WC run on Pd₂Ta (space group C2/m) finished: density of states within about 0.4 eV of the Fermi energy = 0.593 states/eV per atom